Simulation summary

Calculations on the (100) surface of Ga2STe2 (space group Imm2) (6.2 Å film) with PBEsol yield a surface energy per unit area of 0.40 J m⁻².
With MACE-MPA-0 (machine-learned potential), we obtain for the (100) face of GeTeU (space group I4/mmm, no. 139) (thickness t = 4.1 Å) a surface energy per unit area of 0.76 J m⁻².
With SevenNet-0 (machine-learned potential), we obtain for the (110) face of Co-Zn-Al compound Co₂ZnAl₃ (space group P4/mmm, no. 123) (thickness t = 4.0 Å) a surface energy per unit area of 1.69 J m⁻².
With PET-MAD-S 1.6 (machine-learned potential), we obtain for the (001) face of lead tin selenide (PbSnSe₂) (space group P4/nmm, no. 129) (thickness t = 12.1 Å) a surface energy per unit area of 0.17 J m⁻².
With HSEsol, we obtain for the (100) face of BiGe₂HfO₈ (space group I4̄m2, no. 119) (thickness t = 10.2 Å) (remark: doubtful: it includes the strain energy of another functional's geometry) a surface energy per unit area of 0.81 J m⁻².
Calculations on the (110) face of AsIn₂N (space group Pmc2₁, no. 26) (thickness t = 10.1 Å) with HSE06 (remark: doubtful: it includes the strain energy of another functional's geometry) yield a surface energy per unit area of 0.50 J m⁻².
Calculations on the (100) face of SrS₃ (strontium trisulfide) (space group P4̄2₁m, no. 113) (thickness t = 6.7 Å) with r²SCAN yield a surface energy per unit area of 0.35 J m⁻².
Calculations on the (112̄0) face of yttrium hafnium phosphide (YHfP₂) (space group R3̄m, no. 166) (thickness t = 3.8 Å) with r²SCAN yield a surface energy per unit area of 1.42 J m⁻².
Calculations on the (001) face of Pd-Ag compound Pd₅Ag₂ (space group C2/c, no. 15) (thickness t = 10.7 Å) with rev-vdW-DF2 (remark: doubtful: it includes the strain energy of another functional's geometry) yield a surface energy per unit area of 1.77 J m⁻².
With r²SCAN, we obtain for the (100) face of zirconium nickel copper silicide (ZrNiCuSi₂) (space group I4̄m2, no. 119) (thickness t = 7.4 Å) a surface energy per unit area of 2.24 J m⁻².
With PBEsol, we obtain for the (11-20) surface of Ti2PtNiAl2 (space group P-6m2) (8.7 Å film) a surface energy per unit area of 2.05 J m⁻².
Calculations on the (010) surface of In2Ga3P4As (space group Cm) (6.0 Å film) with r²SCAN yield a surface energy per unit area of 0.80 J m⁻².
With PBEsol, we obtain for the (100) face of hafnium tantalum germanide (HfTa₂Ge₂) (space group P4/mbm, no. 127) (thickness t = 13.9 Å) a surface energy per unit area of 2.46 J m⁻².
With MEAM (force field), we obtain for the (110) face of Pt-Ni compound Pt₄Ni (space group I4/m, no. 87) (thickness t = 4.3 Å) a surface energy per unit area of 2.41 J m⁻².
Calculations on the (110) face of Ca-Zn-Al compound CaZn₂Al₂ (space group P4/nmm, no. 129) (thickness t = 8.3 Å) with r2SCAN+D3(BJ) yield a surface energy per unit area of 1.31 J m⁻².
Calculations on the (010) face of Ti-Ta-Pt-Al compound TiTaPtAl₃ (space group Amm2, no. 38) (thickness t = 11.6 Å) with HISS (remark: doubtful: it includes the strain energy of another functional's geometry) yield a surface energy per unit area of 2.14 J m⁻².
Calculations on the (112̄0) face of Fe-Co compound FeCo₇ (space group P6̄m2, no. 187) (thickness t = 4.9 Å) with PBEsol yield a surface energy per unit area of 2.90 J m⁻².
With r2SCAN+SOC, we obtain for the (110) face of Hf-Rh-Au compound Hf₂RhAu₃ (space group P4mm, no. 99) (thickness t = 4.9 Å) (remark: doubtful: it includes the strain energy of another functional's geometry) a surface energy per unit area of 1.47 J m⁻².
Calculations on the (110) face of BPSi₂ (space group I4̄2d, no. 122) (thickness t = 5.3 Å) with SevenNet-l3i5 (machine-learned potential) yield a surface energy per unit area of 1.26 J m⁻².
With r²SCAN, we obtain for the (110) face of Sc-Pd-Pb compound ScPd₂Pb (space group Fm3̄m, no. 225) (thickness t = 9.3 Å) a surface energy per unit area of 1.00 J m⁻².
With PET-OMAD-S (machine-learned potential), we obtain for the (100) face of ordered InP₀.₅As₀.₅ (space group Pca2₁, no. 29) (thickness t = 7.3 Å) a surface energy per unit area of 0.36 J m⁻².
With vdW-DF-cx, we obtain for the (112̄0) face of La-Zr-Zn compound La₂Zr₃Zn₂ (space group R3m, no. 160) (thickness t = 7.6 Å) (remark: doubtful: it includes the strain energy of another functional's geometry) a surface energy per unit area of 1.51 J m⁻².
Calculations on the (100) surface of Ag2GaAl6 (space group C2/m) (12.7 Å film) with WC (remark: doubtful: it includes the strain energy of another functional's geometry) yield a surface energy per unit area of 1.07 J m⁻².
With rSCAN, we obtain for the (111) face of CaF2-type uranium dinitride (thickness t = 18.1 Å) (remark: doubtful: it includes the strain energy of another functional's geometry) a surface energy per unit area of 1.11 J m⁻².